formula; space group; case; theory; remark; result
Cd1 O6 Si2 Sn1; C2/c; -; DFT-PBEsol; -; hole mass (harmonic mean over directions) 1.256 m_e
NaLi3H4; Pmmm; -0.75% biaxial strain in the (100) plane; DFT-PBEsol; -; "hole mass (harmonic mean over directions) 0.622 m_e; energy relative to the unstrained cell 0.599 meV/atom; mean in-plane stress, positive in tension -0.696 GPa"
In1 N3 Sc1 Y1; I4mm; ε_biax = +1% in the (100) plane; WC; -; hole mass (harmonic mean over directions) 0.361 m_e
PbMgSb4O12; P-31m; -; DFT-PBEsol; doubtful; hole mass (harmonic mean over directions) 2.342 m_e
Cd1 O4 Sn3; P4mm; -; PBE+D3(BJ); -; hole mass (harmonic mean over directions) 0.951 m_e
ordered AlTe0.5Se0.25S0.25; P3m1; -1% [1-100] uniaxial strain; PBE+D3(BJ); -; "hole mass (harmonic mean over directions) 0.319 m_e; energy relative to the unstrained cell 0.661 meV/atom; uniaxial stress, positive in tension -0.771 GPa"
Bi2 Ge1 Te4; R-3m; -; rVV10; -; "hole mass (harmonic mean over directions) 0.106 m_e; shear modulus (Hill average) 21.72 GPa; Young's modulus (Hill average) 54.02 GPa; elastic constant C11 72.14 GPa; elastic constant C12 17.89 GPa"
GaAlO3; R3c; +0.5% biaxial strain in the (0001) plane; DFT-r2SCAN; -; hole mass (harmonic mean over directions) 1.561 m_e
ScGa4Al3N8; Pm; -3% uniaxial strain along [100]; mBJ; -; hole mass (harmonic mean over directions) 0.832 m_e
B2 RbCl; -; -; GLLB-SC; doubtful; hole mass (harmonic mean over directions) 1.736 m_e
Ag3 Li4 Na1 S4; P-43m; -; DFT (LDA); -; "hole mass (harmonic mean over directions) 0.430 m_e; shear modulus (Hill average) 21.62 GPa; Young's modulus (Hill average) 57.85 GPa; elastic constant C11 89.43 GPa; elastic constant C12 44.61 GPa"
O5 Ta2; Cmmm; ε_biax = -0.5% in the (100) plane; PBE+rVV10L; -; hole mass (harmonic mean over directions) 2.124 m_e
ordered HfSe1.5S0.5; -; freestanding sheet, εxx = +1.6%, other strain components zero, x ∥ shortest lattice vector; DFT-PBEsol; -; "hole mass (harmonic mean over directions) 0.189 m_e; energy relative to the unstrained cell 1.898 meV/atom; uniaxial stress, positive in tension 1.170 N/m"
h-BN; P63/mmc; at 4.5 GPa; r2SCAN+rVV10; doubtful; hole mass (harmonic mean over directions) 0.901 m_e
C1 Cd1 S1 Si1; P3m1; -0.5% [0001] uniaxial strain; DFT-r2SCAN; -; hole mass (harmonic mean over directions) 0.494 m_e
Pb1 S1 Se1 Sn1; Amm2; -0.8% [100] uniaxial strain; rev-vdW-DF2; -; "hole mass (harmonic mean over directions) 0.140 m_e; energy relative to the unstrained cell 0.298 meV/atom; uniaxial stress, positive in tension -0.429 GPa"
Hf1 O5 W1; Pmc21; at the lattice parameters of TiWO5; DFT (LDA); -; hole mass (harmonic mean over directions) 3.837 m_e
LaBiAl2O6; R32; at 7.5 GPa; LAK; -; hole mass (harmonic mean over directions) 1.762 m_e
VFeP; F-43m; -; SCAN; -; hole mass (harmonic mean over directions) 0.964 m_e
ordered Sn0.75Si0.25O2; C2; -; DFT (LDA); -; hole mass (harmonic mean over directions) 2.185 m_e
CuScSSe; Pmm2; -; DFT-r2SCAN; -; hole mass (harmonic mean over directions) 1.165 m_e
ordered Cd0.5Zn0.5I2; -; freestanding sheet; PBEsol+D3(BJ); -; "hole mass (harmonic mean over directions) 0.510 m_e; mean in-plane Young's modulus of the sheet 33.21 N/m"
Ge1 In2 O7 Si1; Cm; -; DFT-PBEsol; -; hole mass (harmonic mean over directions) 1.944 m_e
LaPbAlHfO6; F-43m; -; DFT-r2SCAN; -; hole mass (harmonic mean over directions) 0.894 m_e
ordered Cd0.5Zn0.5Se0.5Te0.5; Pm; (001) biaxial strain, ε∥ = +2%, ε⊥ = 0; DFT-PBE; -; "hole mass (harmonic mean over directions) 0.162 m_e; mean in-plane stress, positive in tension 1.805 GPa"
Ag2HOI; Pnma; -; DFT-PBEsol; -; hole mass (harmonic mean over directions) 1.452 m_e
CdMg4S3Se2; R3m; -; DFT-r2SCAN; -; hole mass (harmonic mean over directions) 0.667 m_e
epsilon-Ag2V4O11; C2/m; -1.5% [001] uniaxial strain; DFT-PBE; doubtful; hole mass (harmonic mean over directions) 1.990 m_e
W2Mo2Se5Te3; P3m1; +3.6% shear strain between [11-20] and [1-100]; DFT (LDA); doubtful: the gap is so narrow that the bands may be inverted; hole mass (harmonic mean over directions) 1.176 m_e
Na3 S3 Sb1 Se1; R3m; ε_biax = -1.5% in the (0001) plane; mBJ; -; hole mass (harmonic mean over directions) 1.154 m_e
Ge1 S1 Sb2 Te3; -; freestanding sheet, -1.5% in-plane uniaxial strain perpendicular to the shortest lattice vector; DFT-r2SCAN; doubtful: the k-points may have missed a band edge, or a crossing of bands; hole mass (harmonic mean over directions) 0.211 m_e
Hf3Zr2Se10; P-3m1; -; r2SCAN+rVV10; -; hole mass (harmonic mean over directions) 0.323 m_e